First-principles data

With r2SCAN, we obtain for a neutral H interstitial in WSTe (P-6m2) (24-atom cell) (remark: doubtful: the moment doesn't fit the electron count, so bands are partly filled on this k-mesh) a total spin moment per cell of 0.625 μB and a maximum spin magnetic moment on a single atom of 0.091 μB.

Calculations on a neutral Te vacancy (V$_{\mathrm{Te}}$) in rhombohedral TiNa$_2$TeO$_6$ (R3, No. 146) (simulation box of 40 atoms) with LDA yield a total spin moment per cell of 6.001 μB and a maximum spin magnetic moment on a single atom of 0.774 μB.

With r2SCAN+D3(BJ)-ATM, we obtain for tetragonal Sc$_2$As (P4/nmm, No. 129) a ΔE$_f$ of -1.16 eV per atom.

With HSE06, we obtain for the (001) face of cubic V$_4$MgS$_8$ (F$\bar{4}$3m, No. 216) (9.7 Å slab) (remark: doubtful: it includes the strain energy of another functional's geometry) a surface energy of 0.23 J m-2.

Calculations on the (010) face of orthorhombic CaAs$_2$ (Pnma, No. 62) (3.8 Å slab) with PET-OMAD-S (machine-learned potential) yield a surface energy of 0.68 J m-2.

Calculations on the (010) face of orthorhombic NbHf$_3$CN$_2$ (Imm2, No. 44) (9.0 Å slab) with GAM yield a theoretical band-gap energy of 0.00 eV.

Calculations on the (11$\bar{2}$0) face of LiNbO3-type ReLiO$_3$ (7.6 Å slab) with HSE06 (remark: doubtful: it includes the strain energy of another functional's geometry) yield a surface energy of 0.92 J m-2.

With HSE06, we obtain for the (010) face of monoclinic Pb$_5$S$_2$SeTe$_2$ (C2/m, No. 12) (8.7 Å slab) an electron affinity (EA) of 3.34 eV.

Calculations on a Ge substitutional on Si (Ge$_{\mathrm{Si}}$) (site 1 of 2) in orthorhombic PtMoHf$_2$Si$_2$ (Pmc2$_1$, No. 26) (on 1 of 8 sublattice sites) with r2SCAN yield a DOS within ~0.4 eV of E$_F$ of 0.565 states/eV per atom.

Calculations on the (100) face of tetragonal Ta$_2$HfN (P4/nmm, No. 129) (9.8 Å slab) with HSE06 yield a theoretical band-gap energy of 0.00 eV.

Calculations on an atomically thin sheet of trigonal IrSF (P3m1, No. 156) (number of layers: 1) with SevenNet-l3i5+D3(BJ) (machine-learned potential) yield a cleavage energy E$_{cl}$ of 0.43 J m-2.

Calculations on a Pb substitutional on Al (Pb$_{\mathrm{Al}}$) in monoclinic AlInSc$_4$N$_6$ (P2/m, No. 10) (on 1 of 4 sublattice sites) with r2SCAN yield a substitutional energy of 5.64 eV.

With WC, we obtain for orthorhombic Al$_2$GaAuLa (Imm2, No. 44) (remark: doubtful: it includes the strain energy of another functional's geometry) a ΔE$_f$ of -0.65 eV per atom.

With PBEsol, we obtain for tetragonal Al$_5$CoFe$_4$ (P4/mmm, No. 123) a unit-cell parameter a of 2.840 Å and a lattice constant c of 14.21 Å.

With HSE12s, we obtain for Ti2NbAl9 (Immm) a theoretical band-gap energy of 0.00 eV.

With r2SCAN, we obtain for orthorhombic InAlN$_2$ (Cmmm, No. 65) a B$_0$ of 162 GPa.